Formula	Symmetry	Case	Functional	Remark	Electron band mass [m_0]	measured
CdGa2S2Se2	P1	-	r²SCAN+rVV10	-	0.20	-
Na₅H₄F	R3̄m	+0.5% biaxial strain parallel to (0001)	r2SCAN	-	0.51	-
Ga2Al2PAs3	P3m1	+2% uniaxial strain along [0001]	r2SCAN	-	0.33	-
InAl₃P₃Sb	Pmm2	uniaxial strain ε = +1% along [001]	LDA	doubtful	0.30	-
Ba₂Sr₂Se₃Te	Pmmm	+1% biaxial strain parallel to (001)	r2SCAN	doubtful	0.40	-
Zn₃InAlSe₆	R3	+3% biaxial strain parallel to (0001)	r²SCAN+D3(BJ)	-	0.16	-
Rb₂ZnSnTe₄	I4̄2m	-	HSE06	-	0.36	-
Mg₂AlSbN₄	Pmn2₁	uniaxial strain ε = -0.75% along [001]	r2SCAN	-	0.25	-
CH₄N₂Se	P4̄2₁m	+3% biaxial strain parallel to (001)	r²SCAN+D4	doubtful: the result may have an error that comes from the set-up or the analysis	2.07	-
Ba₃Tl₂P₄	C2/c	-	PBEsol	-	0.30	-
Mg₂Zn₃Se₂O₃	P1	-	PBEsol	-	0.15	-
C₃H₆N₈	P1̄	under 1.5 GPa	HSEsol	doubtful	3.84	-
WS₂	P6̄m2	+1.5% biaxial strain parallel to (0001)	HSE06+D3	-	0.38	-
In₆WO₁₂	R3̄	under +5.4% shear between [11̄00] and [0001]	PBEsol	-	0.24	-
PbSrBiSbO6	F-43m	-	r2SCAN	-	0.35	-
Rb₂SrSn₂S₄	C2/m	-	LAK	-	0.43	-
33R-SiC	-	-	r2SCAN	-	0.47	SiC (α, P63mc): electron mass = 0.6 m_e (averaged effective mass)
InAlSe2	I-42d	at 2 GPa	GLLB-SC	-	0.34	-
SrSnO₃	Imma	+3.6% strain along [010], no Poisson relaxation	PBEsol	-	0.35	-
BaCaAl4Se4Te4	C222	+1.5% uniaxial strain along [010], other dimensions held	EV93	-	0.48	-
C₈H₂₆Al₂N₄	P1̄	under 4.5 GPa	GLLB-SC	-	1.43	-
PbCdS2	P3m1	at 0.5 GPa	r2SCAN	-	0.42	-
HfWO₅	C2/m	Cm chemical order, 86% hetero-pairs	PBEsol	doubtful	0.47	-
Ba₆SnO₈	Fm3̄m	-	PBEsol	-	0.41	-